[ωB97M-V//PBE0-D3(BJ)] gas-phase reaction [CaMe2]2 → 2 CaMe2 (remark: not checked against measurements): Gibbs free energy change of the reaction at 700 K and 1 bar = 71 kJ mol⁻¹
[r²SCAN] HfO2 (space group P42/nmc), Ni on Hf's site: number of unpaired spins in charge state -4 = 0.0, on-site magnetic moment of Ni in the +6 charge state, integrated over the PAW sphere = 0.09 μ_B, on-site magnetic moment of Ni in the +5 charge state, integrated over the PAW sphere = 0.02 μ_B, on-site magnetic moment of Ni in the -1 charge state, integrated over the PAW sphere = 1.99 μ_B, on-site magnetic moment of Ni in the -2 charge state, integrated over the PAW sphere = 1.69 μ_B, on-site magnetic moment of Ni in the -3 charge state, integrated over the PAW sphere = 0.94 μ_B
[HSE06 ΔSCF on r2SCAN geometries] a-In-Ga-O (cation ratio In:Ga = 1:1), In atom (neighbours O at 2.06, 2.09, 2.17, 2.17 and 2.23 Å; nearest metal In at 3.09 Å; 2.61 Å from the defect) at an O vacancy (charge +2; the missing O was bonded to 3 In and 1 Ga; nearest metals In at 2.4 Å, In at 2.4 Å, Ga at 2.5 Å, In at 2.6 Å and Ga at 3.1 Å) (remark: not checked against measurements; a learned potential made the glass; includes a lasting rearrangement of the glass; without the cell's charged background, about 0.2 eV higher per unit of positive charge): XPS chemical shift ΔEb of the In 3d level relative to its mean in the defect-free film = 0.22 eV
[r2SCAN with HSE06 band edges + a hydrogenic model with r2SCAN's band mass] zinc-blende ZnS (space group F-43m), Gd on Zn's site (remark: the host's gap may be too narrow; this method missed its lab check; 4f levels left out): (+/0) level relative to the valence band maximum = 3.34 eV, (+/0) level's depth below the conduction band minimum = 0.04 eV
[PBEsol ΔSCF on r2SCAN+rVV10 geometries] bare InP(110) surface, surface In atom (bonded to 3 P, and to O of the adsorbate; 0.2 Å below the adsorbate-free surface's top heavy atom) beside the adsorbed product of the step MeOH → OMe* + H* (MeOH dissociates at a bond to H), surface coverage 0.68 nm⁻² (remark: its lab check passed, but had no case like this; the product may have lower forms): In 3d5/2 binding energy shift relative to the substrate peak = -0.29 eV
[RPBE on r2SCAN geometries] tantalum nitride (Ta4N3) (space group I4/mmm), Y on the Ta site, vacancy-ordered rock-salt structure, lowest-energy inequivalent site (remark: not checked against measurements): dissolution energy of Y with elemental bulk Y and Ta as reference states = -0.71 eV
[RPBE ΔSCF on r2SCAN+rVV10 geometries] pristine Ti(0001), surface Ti atom (bonded to H and 9 Ti, and to O of the adsorbate; 0.1 Å above the adsorbate-free surface's top heavy atom) beside the adsorbed product of the step H2O → OH* + H* (H2O dissociates at a bond to H), surface coverage 0.84 nm⁻² (remark: its lab check passed, but had no case like this; the product may have lower forms): Ti 2p3/2 core-level binding energy relative to EF (calibrated against one experimental peak) = 453.90 eV, Ti 2p3/2 binding energy shift relative to the substrate peak = 0.16 eV
[DD-r2SCAN] alpha-quartz silica (space group P3_221), complex formed by Hf on the Si site and a native O interstitial, lowest-energy structure taken separately for each charge (remark: depends on the cell's size; not checked against measurements): lowest diagonal component of the elastic dipole tensor in its principal axes, for charge state -2 and a Fermi level at the valence band edge (positive if it swells the crystal) = 0.3 eV, second-largest principal value of the elastic dipole tensor Pij at q = -2 with the Fermi level at the valence band edge (positive sign for expansion) = 13.6 eV, largest principal elastic dipole component, q = -2, Fermi level referenced to and set at the VBM (positive sign for lattice dilation) = 16.0 eV
[optB88-vdW//rev-vdW-DF2] reaction Ni(CH2CHCH2)(Cp)* → Ni(cyclo[CCHCHCHCH])(CH2CHCH2)* + H* on Al/Ni-terminated NiAl(110) precovered with 12.8 Al per nm², lateral cell area: 0.94 nm² (remark: the same calculation in rev-vdW-DF2 missed its lab check on clean surfaces' barriers; the surface itself rearranges; a lower path, on which other bonds change too, may exist; it binds differently on the clean surface): ETS(covered) − ETS(clean), both relative to the gas phase = -0.03 eV
[r²SCAN] monoclinic ZrO2 (space group P21/c), Cl on O's site next to Ge on Zr's site, charge -1, on the O site with 3 Zr at 2.05 to 2.16 Å (remark: such values missed their lab check): O 1s binding energy shift from the defect-free crystal in the initial-state approximation, for one atom 2.3 Å from the defect centre (lower value of 2 site types at this distance) = -0.41 eV, O 1s BE shift vs. defect-free bulk in the initial-state approximation (single atom 2.3 Å from the defect centre, higher-valued of 2 environments at this distance) = 0.05 eV, initial-state O 1s core-level binding energy shift relative to the pristine crystal for an atom 2.5 Å from the defect center = -0.63 eV, initial-state O 1s core-level binding energy shift relative to the pristine crystal for an atom 2.6 Å from the defect center = -0.72 eV, initial-state O 1s core-level binding energy shift relative to the pristine crystal for an atom 3.0 Å from the defect center = -0.31 eV, initial-state O 1s core-level binding energy shift relative to the pristine crystal for an atom 3.2 Å from the defect center = 0.05 eV
[r2SCAN + one-dimensional multiphonon theory with HSE06 coupling] antiferrodistortive STO, Co on the Ti site, overall spin moment 3 μB when the defect charge is 0, 4 μB when it is -1, metastable arrangement when it is 0 (remark: a lower electronic state was found; the spin is unsure; depends on the cell's size; may include a distortion of the host itself; such values missed their lab check badly, and real capture can be far faster): direct MPE electron capture cross section at 300 K (initial charge 0) = 9.5e-18 cm²
[ωB97M(2) with measured sublimation enthalpies and rev-vdW-DF2's formation energy of the solid] reaction 2 Ni(CH2CHCH2)Cp(g) + 7 Al(C2H5)3(g) → Ni2Al3(s) + 2 Al(CH2CHCH2)(C2H5)2(g) + 2 AlCp(g) + 17 C2H4(g) + 17/2 H2(g) (remark: the same calculation in ωB97M-V missed its lab check): ΔH_rxn(298 K) = 13.94 eV
[optB88-vdW//rev-vdW-DF2] dissociation of adsorbed SiH3CH3 into SiH2CH3* and H* on Si-terminated MoSi2(112) (tetragonal phase) bearing 1.8 C6H6 per nm², lateral cell area: 1.65 nm² (remark: the same calculation in rev-vdW-DF2 missed its lab check on clean surfaces' barriers; an adsorbed state may be short-lived): reverse barrier height, Eb,rev, from products at infinite separation on the surface = 1.26 eV
[PBEsol ΔSCF on r2SCAN+rVV10 geometries] bare Cu(111), Cl atom (bonded to C, and to Cu of the surface; one of 2 alike) of intact adsorbed CCl4, coverage 1.14 per nm² (remark: its lab check passed, but had no case like this; at best metastable, as a reacted form is lower): Cl 2p3/2 core-level binding energy relative to EF (calibrated against one experimental peak) = 199.91 eV
[GGA-PBEsol] a (001) superlattice of perovskite BaTiO3 and BaZrO3, 2 and 2 cation planes in turn, stress-free, space group Pnc2, pseudocubic axes a ≤ b (remark: not checked against measurements): polar displacement parallel to a averaged over titanium sites = 0.168 Å, avg. Ti polar shift ∥ b = 0.168 Å, average polar shift of Ti in the c direction = 0.000 Å
[PBEsol on r2SCAN geometries] titanium carbide (space group Fm-3m), K diffusing by the vacancy mechanism, at a Ti lattice site with a paired Ti vacancy, rich limits bounded by the pure elements or by spontaneously forming vacancies, no competing compounds included (remark: the same calculation in r2SCAN missed its lab check; an upper bound; a lower path may be missing; diffusion in real samples may be far faster): diffusion activation energy at the equilibrium vacancy concentration under Ti-rich conditions = 5.75 eV, diffusion activation energy at the equilibrium vacancy concentration under C-rich conditions = 5.08 eV
[r²SCAN] amorphous Ga2O3 (a-Ga2O3), O atom (bonded to 3 Ga; 3.88 Å from the defect) at interstitial H (charge +1; as a hydroxyl; nearest metals Ga at 2.3 Å, Ga at 2.4 Å, Ga at 2.7 Å, Ga at 2.7 Å and Ga at 3.0 Å) (remark: such values missed their lab check; a learned potential made the glass): C_Q (e²qQ/h) of ¹⁷O = 5.63 MHz, ηQ = 0.42
[rev-vdW-DF2] solid Mn(C4H11NO)(acac)2 (C4H11NO has SMILES CN(C)CCO), molecular crystal, SG P-1, 2 f.u./primitive cell (remark: this method missed its lab check on differences between like compounds; probably too high, as the crystal has no thermal expansion or disorder): Δ_subS at 298 K and 1 bar = 273 J/(mol K)
[LDA on r2SCAN+rVV10 geometries] polar o-phase (Pca21) HfO2 (010) film with 6 layers of metal ions and vacuum on both sides, polar axis c, 2×1 cell, bare, doped with 2 Y for Hf and 1 O vacancy per 53 Å² cell, dopants in the outermost cation layer at the face with the higher vacuum level before doping (remark: the same calculation in r2SCAN+rVV10 missed its lab check; includes the doped film's leaving its phase with the dopants in the middle): E_seg (vs. film center, negative = favorable) = 0.190 eV per Y
[TASK on r2SCAN geometries] InGaZnO4 (R3m) with Mn on 11.1% of the Ga sites (1.4×10²¹ cm⁻³), crystal with Ga and Zn in separate layers, periodic array of neutral dopants, at the undoped r2SCAN lattice, no spin-orbit coupling (remark: not checked against measurements): computed ⟨E⟩ − Ev of the majority-spin impurity band in the bandgap = 2.04 eV, computed lower edge of the majority-spin in-gap impurity band relative to the VBM = 1.99 eV, computed energy from the top of the valence band to the top of the majority-spin impurity band within the bandgap = 2.07 eV, electron filling of the in-gap majority-spin dopant band = 0.0 %, Mn contribution to the majority-spin impurity band in the band gap = 58 %, total projected weight on Mn's neighbors of the in-gap impurity states in the majority spin channel = 33 %
[HISS] interstitial B near the interface of amorphous SiO2 on amorphous InGaZnO4, 0.6 Å into the amorphous SiO2 from interface 2, bonded to 3 O at charge +3, bonded to 3 O at charge +1 (remark: one site in one model; one charge is only metastable; includes a wider rearrangement of the stack; the defect moves or rebonds away from this site; not converged with the cell's size; an unsure charge correction; the same calculation in HSE06 missed its lab check): thermodynamic charge-state transition energy (+3/+2) measured from the valence band top of amorphous InGaZnO4 = 5.42 eV, thermodynamic charge-state transition energy (+3/+1) measured from the valence band top of amorphous InGaZnO4 = 3.88 eV
[r2SCAN+rVV10] non-crystalline GeS2, reaction Ge-S + HCl → Ge-Cl + H-S of one molecule with one Ge-S bond, one site chosen for a low-lying TS, d(Ge–S) = 2.35 Å, ∠Ge–S–Ge = 83°, 2 S on the attacked Ge, 2 Ge on the leaving S (remark: this method missed its lab check on reaction energies; a learned potential made the glass; the attacked bond doesn't fully break): ΔrE relative to the infinitely separated molecule and glass, negative if exoergic = -0.74 eV
[HSE] wurtzite AlN (space group P63mc), O on N's site next to Zr on Al's site, charge +1, spin 1/2, about Cs symmetry, nucleus: Al with 4 N at 1.86 to 1.93 Å, 2.95 Å from the atom with the most spin, mean of 2 alike (remark: the isotropic part lacks core polarization): ²⁷Al isotropic hyperfine coupling constant = 6.12 MHz, ²⁷Al anisotropic hyperfine constant b (A∥ = a + 2b) = -0.45 MHz
[r²SCAN] amorphous In-Ga oxide (In:Ga = 1:5), O atom (bonded to 3 Ga; 3.02 Å from the defect) at an O vacancy (charge 0; the missing O was bonded to 3 Ga; nearest metals Ga at 1.5 Å, Ga at 1.8 Å, Ga at 2.4 Å, Ga at 2.9 Å and In at 3.6 Å) (remark: not checked against measurements; a learned potential made the glass; with the core hole its sign may differ): O 1s BE shift (initial state only) vs. mean O BE of the defect-free film = -0.38 eV, initial-state contribution to the O 1s binding energy shift, referenced to the same atom with no defect present = -0.14 eV
[DLPNO-CCSD(T)/CBS//B3LYP-D4 plus ωB97M-V/SMD solvation] Si(SiH3)3–Cl + HF reaction in water (Si–Cl cleavage, cluster model of Si following a halogen etch), 3 added explicit waters, c(etchant) = 1 mol/L, along the associative path (remark: this method missed its lab check; a lower path may exist): Gibbs free energy of activation ΔG‡ at 25 °C for the greatest climb from the reactants or any previously reached minimum = 39.0 kJ mol⁻¹, common logarithm of the transition-state theory (TST) rate per bond per second in 1 molar etchant at 25 °C = 6.0
[HSE06 on r2SCAN geometries] a-In-Ga-O (cation ratio In:Ga = 2:1), O atom (neighbours Ga at 1.79 Å (which has 4 O), In at 2.04 Å (5 O), In at 2.27 Å (4 O); 3.27 Å from the defect) at an O vacancy (charge 0; the missing O was bonded to 2 In and 1 Ga; nearest metals In at 1.7 Å, In at 1.9 Å, Ga at 2.0 Å, In at 3.6 Å and In at 3.8 Å) (remark: such values missed their lab check; a learned potential made the glass): C_Q (e²qQ/h) of ¹⁷O = 4.37 MHz, ηQ = 0.80
[PBE0-D3(BJ)//ωB97X-D3(BJ)] gas-phase oxidative addition Ir(hfac)(CO)2 + HI → IrH(hfac)I(CO)2, hfac: hexafluoroacetylacetonate (remark: the same calculation in ωB97M-V missed its lab check on transition metals' reaction enthalpies; the path may end in a higher isomer of the product): enthalpy of reaction at 298 K = -67.1 kJ mol⁻¹
[r²SCAN] tantalum disilicide (space group P6_222), interstitial Fe: Bader charge on Fe = -1.67 e, μ(Fe) = 0.9 μ_B, V_rel = 13.7 Å³, d_min(Fe-Si) = 2.11 Å, d_min(Fe-Ta) = 2.67 Å
[PBEsol ΔSCF on HSE06 geometries] m-phase HfO2(001) on an amorphous SiO2 layer, O atom (bonded to 1 H at 0.98 Å, 1 Si at 1.68 Å and 1 Hf at 2.33 Å; bonded to the added H; 1.5 Å into the amorphous SiO2 from the interface) at an O vacancy with added 2 H (charge +4; 0.1 Å into the amorphous SiO2 from the interface) in a stack (remark: atoms' shifts narrowly missed their lab check; one small model of the interface; the passivant doesn't stay bonded at the defect): ΔBE (O 1s, same atom, with defect minus without) = 3.86 eV, initial-state O 1s binding energy shift relative to the same atom in the defect-free structure = 3.19 eV, final-state term of ΔEB(O 1s) relative to the same atom in the defect-free model = 0.67 eV
[optB88-vdW//rev-vdW-DF2] step in which adsorbed NH3 and adsorbed O react to give adsorbed NH2 and adsorbed OH on Rh(100) (remark: not checked against measurements): ΔE_rxn (species adsorbed separately) = -0.20 eV
[PBEsol ΔSCF on r2SCAN+rVV10 geometries] bare TiN(100) surface, surface Ti atom (bonded to 5 N, and to N of the adsorbate; level with the adsorbate-free surface's top heavy atom; one of 3 alike) beside intact adsorbed Hf(NEtMe)4, surface coverage 0.56 nm⁻² (remark: its lab check passed, but had no case like this; its calibration, in a metal, may not carry over): Ti 2p3/2 core-level binding energy relative to EF (calibrated against one experimental peak) = 454.88 eV
[HSE06 + transition-state theory with a kT/h prefactor] C dangling bond with three Si back bonds near the interface of SiO2 on 4H-SiC{0001} polar faces, 0.8 Å into the 4H-SiC from interface 2, the C face, (000-1), of 4H-SiC against SiO2, total charge 0, reaction: C-F → bare C + F in a nearby bond (remark: one path at one site in one model; the products have a lower arrangement; a lower spin state wasn't relaxed; not checked against measurements): log10 of the reverse rate per second at 125 °C = 9.9, log10 of the reverse rate per second at 400 °C = 11.4